Calculations on NaBa4Sb3O12 [Im-3m] with PBE yield a static εr of 32.9. As measured, it has a static permittivity of 14.8 (cubic, at 1 MHz).
With vdW-DF-cx, we obtain for benitoite-type BaTiSi3O9 a lattice constant a of 6.647 Å and a unit cell dimension c of 9.828 Å. As measured, it has a = 6.6, c = 9.71 Å (benitoite).